Calculated properties

Si [Fd-3m], 1/6[11-2](111) slip, glide set, 2% biaxial tensile strain in the slip plane | r2SCAN | slip vector length 2.267 Å
GaAs [F-43m], 1/6[11-2](111) slip, glide set, p = 2×10²⁰ cm⁻³ | r2SCAN | slip vector length 2.314 Å